First-principles data

DFT-HSE06 predicts that the point defect v_{O}^0 in Ra2VNbO6 (space group Fm-3m) (simulation box of 30 atoms) (remark: not the ground state) has a total spin moment m_s of the cell of 8 μ_B and a largest on-site spin moment of 1.995 μ_B.

DFT-PBEsol gives Ru4IrCo9 (space group P3m1) a DOS within ~0.4 eV of E_F of 1.097 states/eV per atom, a DOS spin polarization near E_F of -17.53 % and a largest on-site spin moment of 1.693 μ_B.

r2SCAN+rVV10 predicts that Sb2Se2Te (space group R-3m) has an a of 4.116 angstrom and a lattice parameter c of 29.68 angstrom. Experimentally, it has a = 4.115 Å (tetradymite type).

DFT-PBEsol predicts that Cu substituting for Pt (site 2 of 3) in Pt5Al (space group C2/m) (1 in 30) has a DOS within ~0.4 eV of E_F of 0.756 states/eV per atom.

r2SCAN+rVV10 gives TaMo3Se6Te2 (space group P3m1) a DOS within ~0.4 eV of E_F of 0.202 states/eV per atom, a DOS spin polarization near E_F of -4.23 % and a largest on-site spin moment of 0.378 μ_B.

MGGAC gives the trirutile Ta2VO6(100) surface (4.8 Å thin film) (remark: not the ground state) a net magnetization of 0.33 Bohr magnetons per atom.

DFT-r2SCAN gives Al2GaPAs2 (space group Imm2) a V/N of 22.0 A^3/atom.

vdW-DF-C09 gives the (110) surface of half-Heusler HfPtPb (space group F-43m) (9.1 Å film) a theoretical band gap E_g of 0.00 eV.

DFT-HSE06 predicts that Ir substituting for Co (10-fold site) in Co2Ni2GeSi3 (space group Pm) (1 in 8) has a DOS within ~0.4 eV of E_F of 0.186 states/eV per atom.

DFT (LDA) gives the TiBi2(010) surface (space group Fddd) (7.6 Å thin film) a work function of 4.38 eV.

DFT-PBEsol gives In substituting for Zn in YPdZn (space group P31m) (1 in 9) a DOS within ~0.4 eV of E_F of 0.650 states/eV per atom.

HISS+SOC predicts that Ga substituting for B in CuHg2BSe4 (space group I-4) (1 in 5) has a theoretical maximum gap around the Fermi energy of 1.081 eV and a theoretical gap between the highest occupied and lowest unoccupied levels of 1.081 eV.